Calculated properties

| crystal | space group | method | remark | result |
|---|---|---|---|---|
| Hg5ZnS2Te4 | #156 | PET-OMAD-S (machine-learned potential) | without LO-TO splitting | maximum zone-center phonon frequency (no LO-TO splitting) 293 1/cm |
| SrRuNiSi2 | #119 | AM05 | - | average DOS within approximately ±0.2 eV of the Fermi level 0.396 states/eV per atom |
| Nb2Ru | P-3m1 | HSE06 | - | B_0 240 GPa |
| Gd3GaC | #221 | HSE06 | - | formation energy per atom -0.43 eV atom⁻¹ |
| CaGa2As2 | #166 | PBEsol | - | formation energy per atom -0.63 eV atom⁻¹ |
| BaSrTa2N2O4 | #107 | PBEsol | doubtful: the cell and its end members may not have kept one structure | SrTaNO2–BaTaNO2 mixing energy (P4mm endmembers as reference) 4.364 meV/atom |
| Sr2AgO2Br | #166 | HSE06 | - | calculated E_g 4.20 eV |
| Ca3VO4 | P2/c | SevenNet-l3i5 (machine-learned potential) | - | volume 13.1 Å³ per atom |